Calculated properties

## pristine wurtzite ZnO(10-10), surface Zn atom (bonded to 3 O, and to Cl of the adsorbate; level with the adsorbate-free surface's top heavy atom; one of 3 alike) beside the adsorbed product of the step SiCl3* → SiCl2* + Cl* (earlier: Si2Cl6 dissociates at its bond to SiCl3; SiCl3 = trichlorosilyl), surface coverage 0.75 nm⁻²
r²SCAN+rVV10 results
remark: the product may have lower forms
shortest Zn–O bond length: 1.87 Å
max. Zn-O bond distance: 2.06 Å
Zn–Cl(ads) bond length: 2.36 Å